Simulation summary

Sc₂PAs (space group P4/mmm, #123), tin atom occupying an arsenic lattice site (Sn(As)), 1 in 8
functional: r²SCAN+rVV10
substitution energy: 3.0 eV

silver tin selenide Ag₄Sn₂Se₅ (space group C2/m, #12), gallium atom occupying a tin lattice site (Ga(Sn)), 1 in 6
functional: hybrid DFT (HSE06)
remark: doubtful: it includes the strain energy of another functional's geometry
substitution energy: -0.1 eV

TiNb₆Ga intermetallic (space group Amm2, #38), manganese atom occupying a titanium lattice site (Mn(Ti)), 1 in 4
functional: DFT (PBEsol)
substitution energy: 0.5 eV

WMo₂Al intermetallic (space group P4₂/mmc, #131), rhenium atom occupying a tungsten lattice site (Re(W)), 1 in 8
functional: hybrid DFT (HSE06)
substitution energy: -0.3 eV

Ge₆S₃SeTe₂ (space group P1, #1), bismuth atom occupying a tellurium lattice site (Bi(Te)) (site 1 of 2), 1 in 4
functional: SevenNet-0 (machine-learned potential)
substitution energy: 0.7 eV

Mg₂PdAu₄Zn intermetallic (space group P4/mmm, #123), indium atom occupying a gold lattice site (In(Au)), 1 in 16
functional: PET-OMAD-S (machine-learned potential)
substitution energy: 0.4 eV

Hg₂Cd₂S₃Te (space group Pm, #6), copper atom occupying a mercury lattice site (Cu(Hg)) (next to 3 S and 1 Te), 1 in 8
functional: PBEsol+D3(BJ)
remark: doubtful: it includes the strain energy of another functional's geometry
substitution energy: 0.7 eV

rubidium zinc phosphide RbZn₄P₃ (space group R3̄m, #166), sulfur atom occupying a phosphorus lattice site (S(P)) (4-fold site), 1 in 12
functional: vdW-DF-cx
remark: doubtful: it includes the strain energy of another functional's geometry
substitution energy: -1.1 eV

MgYSc₄ intermetallic (space group P4/mmm, #123), lanthanum atom occupying an yttrium lattice site (La(Y)), 1 in 4
functional: SG4
remark: doubtful: it includes the strain energy of another functional's geometry
substitution energy: 0.1 eV

As2Se3 (space group C2/m), Co substituting for As (3-fold site), 1 in 12
functional: r²SCAN+rVV10
substitution energy: 0.5 eV

Al₃GaP₂As₂ (space group P4̄m2, #115), indium atom occupying an aluminum lattice site (In(Al)) (next to 4 As), 1 in 12
functional: DFT (PBEsol)
substitution energy: 0.6 eV

Ag₄Al₃ intermetallic (space group I4mm, #107), nickel atom occupying an aluminum lattice site (Ni(Al)) (site 3 of 3), 1 in 15
functional: MACE-MPA-0 (machine-learned potential)
substitution energy: -0.9 eV

scandium sulfide Sc₂S₃ (space group R3̄, #148), titanium atom occupying a scandium lattice site (Ti(Sc)) (site 1 of 3), 1 in 12
functional: DFT (r2SCAN)
substitution energy: 1.8 eV

Au₂Ag intermetallic (space group I4/mmm, #139), cadmium atom occupying a silver lattice site (Cd(Ag)), 1 in 9
functional: hybrid DFT (HSE06)
substitution energy: -0.4 eV

AgAl₅ intermetallic (space group P4/mmm, #123), cadmium atom occupying an aluminum lattice site (Cd(Al)) (site 1 of 3), 1 in 20
functional: DFT-LDA
remark: doubtful: it includes the strain energy of another functional's geometry
substitution energy: 0.6 eV

Zr2Ta2WC5 (space group C2/m), Ti substituting for Zr, 1 in 6
functional: TM
remark: doubtful: it includes the strain energy of another functional's geometry
substitution energy: 0.3 eV

Sc₁₂ZnIn₃ intermetallic (space group P4/mmm, #123), magnesium atom occupying an indium lattice site (Mg(In)) (site 2 of 2), 1 in 6
functional: hybrid DFT (HSE06)
remark: doubtful: it includes the strain energy of another functional's geometry
substitution energy: 1.4 eV

L12 Ni₃Si, palladium atom occupying a nickel lattice site (Pd(Ni)), 1 in 24
functional: DFT (PBEsol)
substitution energy: 0.4 eV

1T-TiSe₂, iridium atom occupying a titanium lattice site (Ir(Ti)), 1 in 9
functional: optB88-vdW
remark: doubtful: it includes the strain energy of another functional's geometry
substitution energy: 3.2 eV

9R-RuBaO₃ (space group R3̄m, #166), rubidium atom occupying a barium lattice site (Rb(Ba)) (site 2 of 2), 1 in 6
functional: DFT-LDA
remark: doubtful: it includes the strain energy of another functional's geometry
substitution energy: 3.1 eV

Cu₂Al₃ intermetallic (space group P3̄m1, #164), iridium atom occupying a copper lattice site (Ir(Cu)), 1 in 12
functional: r²SCAN+SOC
remark: doubtful
substitution energy: -2.5 eV

Ti2SnN (space group P63/mmc), As substituting for Sn, 1 in 8
functional: DFT-LDA
remark: doubtful: it includes the strain energy of another functional's geometry
substitution energy: -0.3 eV

CaAg2In2 (space group Fmmm), Sc substituting for Ca, 1 in 6
functional: PET-OMAD-S (machine-learned potential)
substitution energy: 0.8 eV

K2Te3 (space group Pnma), Cs substituting for K, 1 in 24
functional: DFT-LDA
remark: doubtful: it includes the strain energy of another functional's geometry
substitution energy: 0.0 eV